{"compound": "orthorhombic Ga2GeSe4", "space_group": "Cccm", "method": "r2SCAN shifted to the HSE06 gap", "long-wavelength limit of the optical refractive index n∞": 3.19, "ε∞": 10.2, "refractive index at 589 nm": 3.86, "optical anisotropy Δn in the long-wavelength limit": 0.080, "optical birefringence at 589 nm": 0.450, "optical absorption edge at 1 μm⁻¹ (direct transitions only) [eV]": 2.27}
{"compound": "monoclinic C2H8CaN8O6", "space_group": "C2/c", "method": "r2SCAN+rVV10 shifted to the HSE06 gap", "long-wavelength limit of the optical refractive index n∞": 1.73, "ε∞": 2.99, "refractive index at 589 nm": 1.77, "optical anisotropy Δn in the long-wavelength limit": 0.244, "optical birefringence at 589 nm": 0.271, "reciprocal dispersive power": 24}
{"compound": "monoclinic Pu2LiNa3O6", "space_group": "C2/m", "method": "r2SCAN shifted to the HSE06 gap", "long-wavelength limit of the optical refractive index n∞": 1.94, "ε∞": 3.77, "refractive index at 589 nm": 2.02, "optical anisotropy Δn in the long-wavelength limit": 0.256, "optical birefringence at 589 nm": 0.348, "reciprocal dispersive power": 12}
{"compound": "orthorhombic VTl3Se2S2", "space_group": "Fmm2", "method": "r2SCAN+rVV10 shifted to the HSE06 gap", "long-wavelength limit of the optical refractive index n∞": 2.90, "ε∞": 8.39, "refractive index at 589 nm": 3.42, "optical anisotropy Δn in the long-wavelength limit": 0.038, "optical birefringence at 589 nm": 0.246, "optical absorption edge at 1 μm⁻¹ (direct transitions only) [eV]": 2.15}
{"compound": "C11H21AlO6", "space_group": "P-1", "method": "r2SCAN+rVV10 shifted to the HSE06 gap", "long-wavelength limit of the optical refractive index n∞": 1.54, "ε∞": 2.36, "refractive index at 589 nm": 1.55, "optical anisotropy Δn in the long-wavelength limit": 0.044, "optical birefringence at 589 nm": 0.046, "reciprocal dispersive power": 59}
{"compound": "monoclinic Ac2CeRb3O6", "space_group": "C2/m", "method": "r2SCAN+U shifted to the HSE06 gap", "long-wavelength limit of the optical refractive index n∞": 1.83, "ε∞": 3.35, "refractive index at 589 nm": 1.87, "optical anisotropy Δn in the long-wavelength limit": 0.065, "optical birefringence at 589 nm": 0.067, "optical absorption edge at 1 μm⁻¹ (direct transitions only) [eV]": 3.33}
{"compound": "triclinic CdC2O4·3H2O", "space_group": "P-1", "method": "r2SCAN+rVV10 shifted to the HSE06 gap", "long-wavelength limit of the optical refractive index n∞": 1.59, "ε∞": 2.52, "refractive index at 589 nm": 1.60, "optical anisotropy Δn in the long-wavelength limit": 0.037, "optical birefringence at 589 nm": 0.038, "reciprocal dispersive power": 56}
{"compound": "monoclinic ZnRb2O2", "space_group": "P2_1/c", "method": "r2SCAN shifted to the HSE06 gap", "long-wavelength limit of the optical refractive index n∞": 1.73, "ε∞": 2.99, "refractive index at 589 nm": 1.78, "optical anisotropy Δn in the long-wavelength limit": 0.046, "optical birefringence at 589 nm": 0.049, "reciprocal dispersive power": 17}
{"compound": "monoclinic RbWO8P2", "space_group": "P2_1/c", "method": "r2SCAN+U shifted to the HSE06 gap", "long-wavelength limit of the optical refractive index n∞": 1.71, "ε∞": 2.92, "refractive index at 589 nm": 1.74, "optical anisotropy Δn in the long-wavelength limit": 0.094, "optical birefringence at 589 nm": 0.104, "reciprocal dispersive power": 34}
{"compound": "rhombohedral ZnSe", "space_group": "R3m", "observed": "ZnSe (cubic, F-43m): electronic permittivity = 5.9; ZnSe (phase not stated): refractive index = 2.66 (single crystal, at 550 nm, cubic)", "method": "r2SCAN shifted to the HSE06 gap", "long-wavelength limit of the optical refractive index n∞": 2.45, "ε∞": 6.02, "refractive index at 589 nm": 2.62, "optical anisotropy Δn in the long-wavelength limit": 0.009, "optical birefringence at 589 nm": 0.008, "optical absorption edge at 1 μm⁻¹ (direct transitions only) [eV]": 2.48}
{"compound": "monoclinic Mo2LaSbO9", "space_group": "C2/c", "method": "r2SCAN shifted to the HSE06 gap", "long-wavelength limit of the optical refractive index n∞": 1.99, "ε∞": 3.98, "refractive index at 589 nm": 2.05, "optical anisotropy Δn in the long-wavelength limit": 0.028, "optical birefringence at 589 nm": 0.032, "reciprocal dispersive power": 24}
{"compound": "triclinic Y3SbO7", "space_group": "P-1", "method": "r2SCAN shifted to the HSE06 gap", "long-wavelength limit of the optical refractive index n∞": 1.92, "ε∞": 3.68, "refractive index at 589 nm": 1.95, "optical anisotropy Δn in the long-wavelength limit": 0.021, "optical birefringence at 589 nm": 0.022, "reciprocal dispersive power": 46}